{"compound": "indium sodium oxide (InNaO)", "space_group": "P4/mmm", "method": "DFT (PBEsol)", "atomic volume [Å³/atom]": 16.6}
{"compound": "thallium(I) metaphosphate (TlPO₃)", "space_group": "P4̄2₁c", "system": "+1% uniaxial strain along [001]", "method": "SevenNet-l3i5 (machine-learned potential)", "atomic volume [Å³/atom]": 17.5}